Relaxed structures from a DFT study of interstitial Li at the P core of the 90° Shockley partial in GaP (F-43m)

They can include metastable forms and reference structures, such as a clean host or a free molecule. Learned potentials proposed many of the starting structures, and made any amorphous part.

The defect in the dipole's cell (Ga288LiP288, charge +1), relaxed in r2SCAN:
577
Lattice="18.8726 -18.9398 0.0166 21.1277 18.9398 -0.0294 0 0 15.4207" pbc="T T T"
Ga 21.847 -15.38 0.011
P 15.073 -13.009 0.01
Ga 17.307 -12.219 0.01
P 10.56 -9.854 0.021
P 17.276 -9.854 0.007
Ga 19.506 -9.07 0.006
P 19.543 -6.706 0.006
Ga 8.266 -5.873 0.015
Ga 21.767 -5.915 0.001
P 28.435 -3.575 0.001
P 8.176 -3.514 0.013
P 21.891 -3.549 -0.001
Ga 3.658 -2.753 0.012
Ga 17.495 -2.754 0
P 17.835 -0.405 0
Ga 1.051 0.4 0.014
Ga 7.592 0.389 0.048
P 34.082 2.72 0.002
P 20.337 2.761 -0.004
P 13.814 2.885 -0.008
Ga 16.006 3.604 0
Ga 22.574 3.566 -0.007
Ga 36.311 3.57 -0.013
P 16.077 5.948 0.005
P 22.684 5.925 -0.002
P 29.432 5.869 0.033
Ga 18.281 6.719 -0.002
Ga 24.923 6.708 0.002
Ga 31.679 6.695 0
P 18.3 9.073 0.001
P 24.958 9.073 -0.001
Ga 13.886 9.796 0.024
Ga 20.509 9.868 -0.006
Ga 27.193 9.869 0.01
P 20.467 12.229 -0.011
P 27.166 12.237 -0.007
Ga 16.063 12.941 -0.008
Ga 22.683 13.022 -0.013
P 22.567 15.382 -0.023
Ga 18.136 16.154 -0.026
P 3.296 -0.4 0.066
Ga 29.415 3.483 0.087
P 13.863 12.149 0.056
Ga 30.698 -2.848 0.192
Ga 13.389 0.585 0.231
P 31.27 -0.579 0.751
Ga 11.164 0.581 1.293
P 33.334 -0.585 1.644
P 11.773 -3.426 1.788
P 10.555 2.828 1.824
P 16.323 -16.167 1.934
Ga 18.544 -15.368 1.938
P 18.428 -13.011 1.935
P 25.038 -12.986 1.913
Ga 13.917 -12.247 1.939
Ga 20.646 -12.226 1.933
P 13.91 -9.862 1.933
P 20.611 -9.864 1.931
P 27.209 -9.869 1.915
Ga 29.44 -9.213 1.931
Ga 16.156 -9.066 1.937
Ga 22.824 -9.074 1.93
P 29.432 -6.85 1.934
P 16.196 -6.694 1.94
P 22.851 -6.713 1.928
P 9.452 -6.627 1.938
Ga 18.441 -5.912 1.935
Ga 25.062 -5.941 1.926
Ga 11.712 -5.811 1.873
P 25.146 -3.575 1.92
P 4.825 -3.528 1.947
P 18.57 -3.547 1.939
Ga 33.808 -2.894 1.921
Ga 27.324 -2.77 1.935
Ga 14.124 -2.696 1.903
Ga 20.814 -2.745 1.925
P 21.144 -0.393 1.907
P 27.702 -0.438 1.868
Ga 23.403 0.412 1.858
Ga 37.757 0.416 1.892
P 4.07 2.762 1.92
P 17.044 2.759 1.927
P 23.698 2.762 1.911
Ga 32.844 3.443 1.931
Ga 25.974 3.531 1.919
Ga 6.241 3.605 1.889
Ga 19.256 3.557 1.927
Ga 12.717 3.664 1.898
P 32.794 5.843 1.919
P 19.363 5.917 1.927
P 26.056 5.901 1.924
P 12.766 5.993 1.924
Ga 8.366 6.725 1.873
Ga 14.983 6.708 1.933
Ga 21.581 6.717 1.926
P 14.99 9.054 1.949
P 21.616 9.08 1.924
P 28.336 9.07 1.938
Ga 17.195 9.84 1.931
Ga 23.842 9.876 1.925
P 17.154 12.196 1.93
P 23.813 12.241 1.918
Ga 19.353 13.002 1.919
Ga 26.043 13.048 1.923
P 19.235 15.362 1.905
Ga 21.43 16.17 1.903
P 21.105 18.531 1.904
Ga 9.441 -9.022 1.952
Ga 31.677 -6.096 2.039
Li 29.431 -4.506 1.963
Ga 7.059 -2.683 1.979
P 14.638 -0.382 1.977
Ga 4.447 0.405 1.978
Ga 16.835 0.396 1.952
Ga 28.311 6.681 1.965
P 6.733 -0.329 2.099
P 30.491 2.662 2.067
P 31.633 -3.704 2.181
Ga 29.86 0.379 2.38
P 11.318 -0.349 3.521
Ga 34.312 0.399 3.726
P 12.815 -6.629 3.833
Ga 10.757 -2.642 3.768
P 24.39 -0.404 3.821
P 36.598 -0.412 3.76
Ga 1.072 0.404 3.839
Ga 26.59 0.4 3.752
P 34.053 2.744 3.838
P 13.746 2.763 3.814
P 7.282 2.886 3.837
Ga 15.953 3.541 3.849
Ga 9.479 3.649 3.768
Ga 22.588 3.561 3.843
Ga 36.305 3.558 3.825
P 22.697 5.926 3.848
P 9.467 5.991 3.796
Ga 24.936 6.718 3.85
P 24.978 9.092 3.848
P 20.459 12.216 3.846
P 27.221 12.293 3.846
Ga 22.674 13.012 3.843
P 22.552 15.371 3.832
Ga 18.132 16.172 3.826
P 19.648 -16.175 3.864
Ga 21.856 -15.38 3.867
P 15.069 -13.02 3.862
P 21.743 -13.023 3.861
Ga 17.305 -12.226 3.861
Ga 23.947 -12.237 3.856
P 10.56 -9.862 3.873
P 17.278 -9.862 3.86
P 23.903 -9.882 3.856
Ga 19.508 -9.076 3.859
Ga 26.11 -9.128 3.853
Ga 12.795 -9.021 3.854
P 26.098 -6.782 3.856
P 19.546 -6.713 3.857
Ga 28.31 -6.126 3.9
Ga 15.081 -5.87 3.866
Ga 21.768 -5.916 3.856
Ga 8.339 -5.768 3.872
P 28.292 -3.755 3.883
P 21.889 -3.555 3.852
P 34.844 -3.621 3.878
P 15.18 -3.501 3.874
P 8.359 -3.356 3.874
Ga 3.636 -2.763 3.864
Ga 24.106 -2.758 3.851
Ga 17.47 -2.737 3.864
P 3.298 -0.405 3.862
P 17.83 -0.39 3.913
Ga 13.528 0.384 3.887
Ga 20.082 0.405 3.866
P 27.074 2.723 3.872
P 20.35 2.762 3.85
P 16.048 5.903 3.859
P 29.427 5.864 3.919
Ga 11.674 6.728 3.851
Ga 18.259 6.691 3.854
Ga 31.68 6.684 3.856
P 11.672 9.07 3.865
P 18.288 9.051 3.855
Ga 13.895 9.788 3.886
Ga 20.498 9.855 3.852
Ga 27.219 9.906 3.858
P 13.881 12.129 3.939
Ga 16.062 12.959 3.865
Ga 29.401 3.478 3.987
Ga 30.441 -2.897 4.136
Ga 7.728 0.578 4.097
P 29.875 -0.599 4.652
Ga 9.947 0.573 5.163
P 27.801 -0.591 5.517
P 33.42 -0.461 5.691
Ga 37.733 0.405 5.702
P 10.522 2.82 5.68
Ga 12.725 3.568 5.749
Ga 8.371 6.722 5.739
P 21.117 18.541 5.732
P 16.302 -16.175 5.784
Ga 18.531 -15.379 5.79
P 18.419 -13.018 5.791
P 25.038 -12.985 5.795
Ga 13.95 -12.209 5.79
Ga 20.64 -12.233 5.79
P 20.604 -9.871 5.789
P 27.218 -9.869 5.778
P 13.927 -9.838 5.778
Ga 16.169 -9.057 5.786
Ga 22.816 -9.082 5.783
Ga 29.432 -9.136 5.808
Ga 9.441 -9.026 5.8
P 29.436 -6.792 5.822
P 16.208 -6.693 5.78
P 22.841 -6.724 5.785
P 9.451 -6.632 5.798
Ga 25.053 -5.967 5.791
Ga 18.45 -5.912 5.784
Ga 11.708 -5.815 5.78
P 4.802 -3.554 5.784
P 18.581 -3.552 5.78
P 25.125 -3.61 5.784
P 11.761 -3.425 5.778
Ga 27.316 -2.882 5.815
Ga 20.822 -2.75 5.782
Ga 33.737 -2.824 5.789
Ga 7.021 -2.698 5.783
Ga 14.083 -2.676 5.823
P 21.155 -0.399 5.787
Ga 4.292 0.397 5.82
Ga 16.682 0.403 5.833
Ga 23.38 0.422 5.769
P 4.064 2.765 5.783
P 17.025 2.756 5.782
P 23.681 2.771 5.779
Ga 19.25 3.546 5.775
Ga 6.244 3.606 5.787
Ga 25.942 3.558 5.776
Ga 32.923 3.55 5.805
P 12.755 5.926 5.765
P 19.359 5.911 5.78
P 26.045 5.921 5.785
P 32.844 5.915 5.781
Ga 14.965 6.685 5.789
Ga 21.58 6.707 5.776
Ga 28.297 6.705 5.821
P 14.984 9.036 5.811
P 21.613 9.071 5.777
P 28.331 9.085 5.793
Ga 17.19 9.825 5.783
Ga 23.839 9.863 5.776
P 17.159 12.18 5.783
P 23.805 12.226 5.769
Ga 19.352 13.007 5.772
Ga 26.032 13.028 5.768
P 19.234 15.371 5.757
Ga 21.432 16.178 5.758
Ga 31.64 -6.049 5.87
P 6.48 -0.384 5.855
P 14.389 -0.325 5.942
P 30.686 2.708 5.928
P 31.609 -3.706 5.956
Ga 31.29 0.42 6.239
P 9.795 -0.374 7.371
Ga 10.403 -2.666 7.616
P 24.543 -0.406 7.633
Ga 26.84 0.4 7.596
Ga 34.538 0.378 7.573
Ga 9.494 3.621 7.624
P 19.64 -16.176 7.719
Ga 21.847 -15.38 7.722
P 15.073 -13.01 7.72
P 21.748 -13.016 7.718
Ga 17.307 -12.219 7.721
Ga 23.944 -12.195 7.711
P 10.56 -9.854 7.731
P 17.276 -9.854 7.718
P 23.919 -9.843 7.711
Ga 19.507 -9.07 7.717
Ga 26.133 -9.081 7.705
Ga 12.803 -9.046 7.71
P 12.842 -6.669 7.688
P 19.543 -6.706 7.716
P 26.156 -6.723 7.714
Ga 28.368 -5.969 7.737
Ga 8.266 -5.874 7.726
Ga 15.101 -5.897 7.711
Ga 21.768 -5.915 7.715
P 28.446 -3.599 7.737
P 34.834 -3.646 7.699
P 8.176 -3.515 7.723
P 15.229 -3.538 7.706
P 21.894 -3.549 7.712
Ga 3.658 -2.754 7.723
Ga 17.496 -2.754 7.711
Ga 24.118 -2.752 7.709
P 17.836 -0.405 7.711
P 36.739 -0.42 7.658
Ga 1.051 0.4 7.725
Ga 20.063 0.406 7.696
P 27.11 2.741 7.677
P 34.08 2.718 7.713
P 7.333 2.773 7.693
P 20.337 2.761 7.707
P 13.815 2.884 7.703
Ga 16.006 3.604 7.71
Ga 22.575 3.565 7.705
Ga 36.309 3.569 7.698
P 16.077 5.948 7.717
P 22.685 5.924 7.709
P 29.432 5.869 7.744
P 9.463 5.964 7.66
Ga 11.674 6.701 7.689
Ga 18.281 6.72 7.709
Ga 24.923 6.708 7.714
Ga 31.678 6.695 7.711
P 11.671 9.043 7.702
P 18.299 9.074 7.713
P 24.958 9.073 7.709
Ga 13.879 9.805 7.737
Ga 20.508 9.868 7.705
Ga 27.193 9.869 7.72
P 20.467 12.229 7.701
P 27.166 12.236 7.704
Ga 16.053 12.944 7.703
Ga 22.683 13.022 7.698
P 22.567 15.382 7.687
Ga 18.127 16.153 7.688
P 3.296 -0.4 7.777
Ga 7.592 0.389 7.758
Ga 29.415 3.483 7.8
P 13.855 12.155 7.78
Ga 30.664 -2.885 7.94
Ga 13.389 0.585 7.942
P 31.264 -0.596 8.462
Ga 11.164 0.581 9.003
P 33.329 -0.597 9.353
P 11.773 -3.426 9.498
P 10.554 2.827 9.534
P 16.323 -16.168 9.644
Ga 18.543 -15.369 9.648
P 18.428 -13.011 9.645
P 25.04 -12.985 9.623
Ga 13.916 -12.247 9.649
Ga 20.647 -12.226 9.644
P 13.91 -9.862 9.643
P 20.612 -9.864 9.641
P 27.218 -9.866 9.625
Ga 16.156 -9.066 9.648
Ga 22.824 -9.073 9.641
Ga 29.437 -9.15 9.638
P 29.434 -6.811 9.643
P 22.854 -6.713 9.639
P 9.452 -6.627 9.649
Ga 18.441 -5.912 9.645
Ga 25.067 -5.94 9.636
Ga 11.712 -5.811 9.584
P 25.167 -3.576 9.633
P 18.571 -3.547 9.649
Ga 33.755 -2.918 9.639
Ga 14.124 -2.696 9.614
Ga 20.815 -2.746 9.636
P 27.707 -0.46 9.58
P 21.145 -0.394 9.617
Ga 23.405 0.41 9.57
Ga 37.755 0.415 9.602
P 4.071 2.762 9.631
P 17.044 2.759 9.637
P 23.698 2.761 9.621
Ga 32.841 3.442 9.642
Ga 25.975 3.529 9.631
Ga 6.242 3.606 9.599
Ga 19.256 3.557 9.637
Ga 12.717 3.664 9.608
P 32.794 5.843 9.629
P 19.363 5.918 9.637
P 26.056 5.9 9.635
P 12.766 5.993 9.635
Ga 8.367 6.732 9.583
Ga 14.981 6.712 9.643
Ga 21.581 6.718 9.636
P 21.616 9.08 9.635
P 28.336 9.07 9.648
Ga 17.191 9.842 9.641
Ga 23.841 9.876 9.635
P 17.151 12.198 9.64
P 23.813 12.241 9.629
Ga 19.35 13.003 9.629
Ga 26.043 13.048 9.634
P 19.234 15.362 9.614
Ga 21.429 16.17 9.612
P 21.104 18.531 9.615
Ga 9.441 -9.022 9.662
P 16.196 -6.694 9.651
Ga 31.628 -6.059 9.749
P 4.825 -3.528 9.658
Ga 27.375 -2.817 9.65
Ga 7.059 -2.684 9.689
P 14.639 -0.382 9.687
Ga 4.448 0.406 9.688
Ga 16.834 0.396 9.662
Ga 28.311 6.681 9.675
P 14.987 9.057 9.66
P 6.733 -0.329 9.809
P 30.491 2.66 9.778
P 31.591 -3.719 9.882
Ga 29.859 0.375 10.084
P 11.317 -0.349 11.231
Ga 34.306 0.395 11.424
P 12.815 -6.629 11.544
Ga 10.757 -2.642 11.478
P 24.393 -0.407 11.531
P 36.596 -0.412 11.469
Ga 1.073 0.404 11.549
Ga 26.597 0.391 11.457
P 34.052 2.741 11.547
P 13.745 2.763 11.524
P 7.282 2.886 11.547
Ga 36.303 3.557 11.534
Ga 9.479 3.651 11.478
P 9.467 5.992 11.504
P 22.553 15.371 11.542
Ga 18.129 16.173 11.533
P 19.649 -16.175 11.574
Ga 21.856 -15.38 11.577
P 15.069 -13.021 11.572
P 21.744 -13.022 11.571
Ga 17.305 -12.227 11.571
Ga 23.948 -12.235 11.564
P 10.56 -9.862 11.583
P 17.278 -9.863 11.57
P 23.906 -9.88 11.565
Ga 19.507 -9.076 11.568
Ga 26.112 -9.121 11.555
Ga 12.795 -9.021 11.564
P 26.114 -6.777 11.562
P 19.545 -6.713 11.567
Ga 28.33 -6.096 11.561
Ga 15.081 -5.87 11.576
Ga 21.767 -5.917 11.563
Ga 8.339 -5.768 11.582
P 28.336 -3.773 11.557
P 21.891 -3.556 11.561
P 34.844 -3.62 11.581
P 15.18 -3.501 11.584
P 8.359 -3.356 11.584
Ga 3.636 -2.763 11.574
Ga 24.111 -2.763 11.552
Ga 17.469 -2.737 11.574
P 3.298 -0.405 11.572
P 17.83 -0.39 11.623
Ga 13.528 0.384 11.597
Ga 20.082 0.405 11.575
P 27.075 2.718 11.582
P 20.35 2.762 11.561
Ga 15.952 3.541 11.559
Ga 22.588 3.561 11.553
P 16.048 5.903 11.568
P 22.697 5.926 11.558
P 29.427 5.863 11.629
Ga 11.672 6.735 11.558
Ga 18.259 6.692 11.563
Ga 24.936 6.719 11.56
Ga 31.68 6.684 11.566
P 11.668 9.073 11.564
P 18.287 9.051 11.564
P 24.978 9.092 11.559
Ga 13.887 9.798 11.594
Ga 20.497 9.855 11.562
Ga 27.219 9.906 11.568
P 13.872 12.138 11.633
P 20.459 12.216 11.556
P 27.221 12.293 11.556
Ga 16.053 12.961 11.573
Ga 22.673 13.012 11.553
Ga 29.399 3.477 11.694
Ga 30.448 -2.914 11.804
Ga 7.728 0.578 11.807
P 29.88 -0.611 12.353
Ga 9.947 0.574 12.873
P 27.806 -0.599 13.225
Ga 27.318 -2.898 13.434
P 33.424 -0.46 13.399
Ga 37.733 0.405 13.408
P 10.522 2.821 13.39
Ga 8.371 6.722 13.447
P 21.117 18.541 13.442
P 16.302 -16.175 13.494
Ga 18.531 -15.379 13.499
P 18.419 -13.019 13.501
P 25.038 -12.984 13.505
Ga 13.95 -12.209 13.499
Ga 20.64 -12.234 13.5
P 20.604 -9.871 13.498
P 27.218 -9.868 13.483
P 13.927 -9.838 13.489
Ga 16.169 -9.057 13.496
Ga 22.816 -9.083 13.49
Ga 29.432 -9.137 13.505
Ga 9.441 -9.025 13.51
P 29.439 -6.793 13.501
P 16.207 -6.693 13.491
P 22.838 -6.725 13.493
P 9.451 -6.632 13.508
Ga 25.05 -5.968 13.482
Ga 18.45 -5.913 13.494
Ga 11.708 -5.814 13.49
P 4.801 -3.554 13.494
P 18.58 -3.552 13.49
P 25.124 -3.613 13.493
P 11.761 -3.424 13.488
Ga 20.821 -2.75 13.488
Ga 33.741 -2.822 13.488
Ga 7.021 -2.697 13.493
Ga 14.082 -2.676 13.533
P 21.155 -0.399 13.496
Ga 4.292 0.397 13.53
Ga 16.682 0.403 13.544
Ga 23.38 0.422 13.474
P 4.065 2.765 13.493
P 17.025 2.757 13.492
P 23.681 2.771 13.489
Ga 19.25 3.546 13.485
Ga 6.244 3.606 13.496
Ga 12.724 3.569 13.458
Ga 25.942 3.558 13.482
Ga 32.924 3.551 13.513
P 12.755 5.927 13.471
P 19.358 5.911 13.49
P 26.045 5.921 13.495
P 32.844 5.915 13.491
Ga 14.965 6.686 13.498
Ga 21.58 6.708 13.486
Ga 28.297 6.705 13.53
P 14.983 9.037 13.515
P 21.613 9.071 13.487
P 28.331 9.085 13.503
Ga 17.19 9.825 13.492
Ga 23.839 9.863 13.486
P 17.159 12.179 13.488
P 23.805 12.227 13.479
Ga 19.352 13.007 13.481
Ga 26.032 13.029 13.478
P 19.236 15.371 13.464
Ga 21.433 16.178 13.467
Ga 31.642 -6.047 13.57
P 31.613 -3.703 13.647
P 6.481 -0.383 13.566
P 30.687 2.71 13.636
P 14.388 -0.325 13.652
Ga 31.289 0.422 13.928
P 9.794 -0.374 15.082
Ga 10.403 -2.666 15.326
P 24.542 -0.403 15.341
Ga 26.838 0.403 15.29
Ga 34.543 0.382 15.278
Ga 9.494 3.62 15.334
P 19.64 -16.176 15.43
P 21.747 -13.017 15.428
Ga 23.943 -12.197 15.42
P 23.916 -9.845 15.42
Ga 26.131 -9.089 15.407
Ga 12.803 -9.045 15.42
P 12.842 -6.669 15.398
P 26.138 -6.728 15.418
Ga 28.346 -6.006 15.39
Ga 15.101 -5.898 15.421
P 34.841 -3.648 15.398
P 15.228 -3.538 15.416
Ga 24.112 -2.746 15.409
P 36.742 -0.419 15.368
Ga 20.063 0.406 15.405
P 27.11 2.742 15.385
P 7.333 2.773 15.403
P 9.462 5.964 15.369
Ga 11.675 6.696 15.397
P 11.674 9.042 15.402
